First-principles data

We ran PBE on TaSbO5 [Pm] and found that its hole eff. mass (directional harmonic avg.) is 2.086 m0, its Voigt–Reuss–Hill shear modulus is 64.62 GPa, its modulus of elasticity (Hill average) is 172.9 GPa, its ν_VRH is 0.338 and its aggregate compressional wave velocity VP is 6.403 km s⁻¹.